{"compound": "CeOPRu", "space_group": "P4/nmm, #129", "system": "(100) face, 7.9-Å-thick slab", "method": "DFT-PBEsol", "mean NN distance [Å]": 2.255, "geometric slab thickness excluding atomic radii [Å]": 5.982, "separation of the closest pair of atoms [Å]": 2.199}
{"compound": "Zr2CN", "space_group": "P4/nmm", "system": "(100) surface, 8.2 Å film", "method": "DFT-PBEsol", "mean NN distance [Å]": 2.200, "geometric slab thickness excluding atomic radii [Å]": 6.467, "separation of the closest pair of atoms [Å]": 2.141}
{"compound": "As₃Nb₂P", "system": "film with its surfaces parallel to the (010) planes, film thickness ~8 Å, plane indexed on the ordered lattice, Si replacing the outermost As atoms", "method": "DFT-PBEsol", "mean NN distance [Å]": 2.502, "out-of-plane distance between the outermost atoms [Å]": 7.077}
{"compound": "dhcp Al", "system": "(0001) face, 16.2-Å-thick slab", "method": "DFT-r2SCAN", "mean NN distance [Å]": 2.822, "geometric slab thickness excluding atomic radii [Å]": 14.00, "separation of the closest pair of atoms [Å]": 2.822}
{"compound": "CdO₃Zn₂", "space_group": "Cmc2₁, #36", "system": "(100) face, 5.1-Å-thick slab", "method": "DFT-PBE", "mean NN distance [Å]": 1.945, "geometric slab thickness excluding atomic radii [Å]": 3.646, "separation of the closest pair of atoms [Å]": 1.867}
{"compound": "C₂SiSn", "space_group": "I4̄2d, #122", "system": "(110) face, 8.4-Å-thick slab", "method": "DFT-PBE", "mean NN distance [Å]": 1.931, "geometric slab thickness excluding atomic radii [Å]": 7.226, "separation of the closest pair of atoms [Å]": 1.798}
{"compound": "HfNbCN", "space_group": "P3m1", "system": "(11-20) surface, 9.3 Å film", "method": "DFT-PBEsol", "mean NN distance [Å]": 2.138, "geometric slab thickness excluding atomic radii [Å]": 7.765, "separation of the closest pair of atoms [Å]": 2.030}
{"compound": "Br₂Pb", "space_group": "P3m1, #156", "system": "free-standing 2D crystal, 1-layer", "method": "r2SCAN+rVV10", "mean NN distance [Å]": 3.042, "out-of-plane distance between the outermost atoms [Å]": 3.374, "a [Å]": 4.385}
{"compound": "CoSi2", "system": "(111) film, about 12 Å thick, with V for the outermost Si", "method": "DFT-PBEsol", "mean NN distance [Å]": 2.294, "out-of-plane distance between the outermost atoms [Å]": 10.72, "first-neighbor distance from a substitutional site to the film's host atoms [Å]": 2.301}
{"compound": "CGeSi₆", "space_group": "Cm, #8", "system": "(010) face, 9.1-Å-thick slab", "method": "DFT-r2SCAN", "mean NN distance [Å]": 2.113, "geometric slab thickness excluding atomic radii [Å]": 8.210, "separation of the closest pair of atoms [Å]": 1.792}
{"compound": "Ga₄SSe₃", "system": "free-standing 2D crystal", "method": "DFT-PBE", "mean NN distance [Å]": 2.451, "out-of-plane distance between the outermost atoms [Å]": 4.882, "a [Å]": 3.778, "b [Å]": 6.533, "average distance between Se and its 3 nearest neighbours [Å]": 2.493, "average distance between S and its 3 nearest neighbours [Å]": 2.398}
{"compound": "CuO₂Sn", "space_group": "P4mm, #99", "system": "free-standing 2D crystal, 2 layers thick", "method": "PBE+D3(BJ)", "mean NN distance [Å]": 2.020, "out-of-plane distance between the outermost atoms [Å]": 5.928, "average spacing between adjacent layers [Å]": 4.380}
{"compound": "WP2", "space_group": "C2/m", "system": "(100) surface, 11.2 Å film", "method": "DFT-PBE", "mean NN distance [Å]": 2.424, "geometric slab thickness excluding atomic radii [Å]": 9.525, "separation of the closest pair of atoms [Å]": 2.253}
{"compound": "HfO₄Ti", "space_group": "C2/m, #12", "system": "(100) face, 18.3-Å-thick slab", "method": "DFT-PBE", "mean NN distance [Å]": 1.913, "geometric slab thickness excluding atomic radii [Å]": 18.20, "separation of the closest pair of atoms [Å]": 1.814}
{"compound": "B₂FeNi₃", "space_group": "Fmm2, #42", "system": "(110) face, 5.4-Å-thick slab", "method": "DFT-PBE", "mean NN distance [Å]": 2.029, "geometric slab thickness excluding atomic radii [Å]": 4.612, "separation of the closest pair of atoms [Å]": 1.952}
{"compound": "AsGaInSb", "space_group": "R3m, #160", "system": "(112̄0) face, 8.8-Å-thick slab", "method": "DFT-PBE", "mean NN distance [Å]": 2.604, "geometric slab thickness excluding atomic radii [Å]": 7.749, "separation of the closest pair of atoms [Å]": 2.503}
{"compound": "gamma-CuI", "space_group": "F-43m", "system": "(110) surface, 10.5 Å film", "method": "DFT-PBEsol", "mean NN distance [Å]": 2.541, "geometric slab thickness excluding atomic radii [Å]": 8.773, "separation of the closest pair of atoms [Å]": 2.516}
{"compound": "B₂C₂Y", "space_group": "P4/mbm, #127", "system": "(101) face, 10.2-Å-thick slab", "method": "DFT-PBEsol", "mean NN distance [Å]": 1.708, "geometric slab thickness excluding atomic radii [Å]": 9.274, "separation of the closest pair of atoms [Å]": 1.500}
{"compound": "α-Ti", "space_group": "P6₃/mmc, #194", "system": "(101̄0) face, 20.1-Å-thick slab", "method": "DFT-PBEsol", "mean NN distance [Å]": 2.822, "geometric slab thickness excluding atomic radii [Å]": 18.29, "separation of the closest pair of atoms [Å]": 2.799}
{"compound": "C₄Si₃Ti", "space_group": "P3m1, #156", "system": "(112̄0) face, 6.3-Å-thick slab", "method": "DFT-PBEsol", "mean NN distance [Å]": 1.836, "geometric slab thickness excluding atomic radii [Å]": 5.062, "separation of the closest pair of atoms [Å]": 1.781}
{"compound": "PdPtSi₂Ti₂", "space_group": "Pmn2₁, #31", "system": "(100) face, 5.7-Å-thick slab", "method": "DFT-PBE", "mean NN distance [Å]": 2.471, "geometric slab thickness excluding atomic radii [Å]": 4.058, "separation of the closest pair of atoms [Å]": 2.330}
{"compound": "C54-Si₂Ti", "system": "(001) face, 4.2-Å-thick slab", "method": "DFT-PBEsol", "mean NN distance [Å]": 2.472, "geometric slab thickness excluding atomic radii [Å]": 2.208, "separation of the closest pair of atoms [Å]": 2.443}
{"compound": "HgPbS₂", "space_group": "R3m, #160", "system": "(112̄0) face, 6.1-Å-thick slab", "method": "DFT-r2SCAN", "mean NN distance [Å]": 2.531, "geometric slab thickness excluding atomic radii [Å]": 4.338, "separation of the closest pair of atoms [Å]": 2.404}
{"compound": "Hf₂S₄SeTe₃Zr₂", "system": "free-standing 2D crystal", "method": "DFT-PBE", "mean NN distance [Å]": 2.650, "out-of-plane distance between the outermost atoms [Å]": 3.829, "a [Å]": 7.566, "b [Å]": 13.11, "average distance between Se and its 3 nearest neighbours [Å]": 2.679, "average distance between Te and its 3 nearest neighbours [Å]": 2.910}
{"compound": "Al₂CoNi", "space_group": "P4/mmm, #123", "system": "(110) face, 6.0-Å-thick slab", "method": "DFT-r2SCAN", "mean NN distance [Å]": 2.422, "geometric slab thickness excluding atomic radii [Å]": 4.186, "separation of the closest pair of atoms [Å]": 2.381}
{"compound": "fct FePt", "system": "(110) face, 7.6-Å-thick slab", "method": "DFT-PBEsol", "mean NN distance [Å]": 2.605, "geometric slab thickness excluding atomic radii [Å]": 5.628, "separation of the closest pair of atoms [Å]": 2.604}
{"compound": "Au₂CuSn", "space_group": "P4mm, #99", "system": "(110) face, 10.1-Å-thick slab", "method": "DFT-PBEsol", "mean NN distance [Å]": 2.704, "geometric slab thickness excluding atomic radii [Å]": 7.808, "separation of the closest pair of atoms [Å]": 2.660}
{"compound": "WSi2", "system": "(001) film, about 12 Å thick, with Ge for the outermost Si", "method": "DFT-PBE", "mean NN distance [Å]": 2.617, "out-of-plane distance between the outermost atoms [Å]": 10.76, "first-neighbor distance from a substitutional site to the film's host atoms [Å]": 2.722}
{"compound": "InP", "system": "(110) film, about 13 Å thick, with N for the outermost P", "method": "DFT-PBE", "mean NN distance [Å]": 2.380, "out-of-plane distance between the outermost atoms [Å]": 9.665, "first-neighbor distance from a substitutional site to the film's host atoms [Å]": 2.162}
{"compound": "Al₂InN₅Sc₂", "space_group": "C2/m, #12", "system": "(100) face, 17.6-Å-thick slab", "method": "DFT-PBEsol", "mean NN distance [Å]": 2.056, "geometric slab thickness excluding atomic radii [Å]": 16.53, "separation of the closest pair of atoms [Å]": 1.851}
{"compound": "gamma-FeLiO₂", "system": "(001) face, 6.3-Å-thick slab", "method": "DFT-PBE", "remark": "not the ground state", "mean NN distance [Å]": 2.021, "geometric slab thickness excluding atomic radii [Å]": 4.460, "separation of the closest pair of atoms [Å]": 2.020}
{"compound": "TaW₆", "space_group": "C2/m, #12", "system": "(001) face, 21.1-Å-thick slab", "method": "DFT-PBEsol", "mean NN distance [Å]": 2.691, "geometric slab thickness excluding atomic radii [Å]": 19.65, "separation of the closest pair of atoms [Å]": 2.590}